DFT results

MACE-MPA-0 (machine-learned potential) gives orthorhombic Ge1 Pd1 Pt1 Si1 (space group Pmc2_1, orthorhombic) (uniaxially strained by +0.8% along [001]) an energy relative to the unstrained structure of 0.431 meV atom⁻¹ and a uniaxial stress (+ tensile, − compressive) of 1.086 GPa. PET-OMAD-S (machine-learned potential) predicts that orthorhombic ordered Sn0.5Ge0.5O2 (space group Pmn2_1, orthorhombic) (uniaxially strained by +1% along [100]) has an energy relative to the unstrained structure of 1.019 meV atom⁻¹ and a uniaxial stress (+ tensile, − compressive) of 3.026 GPa.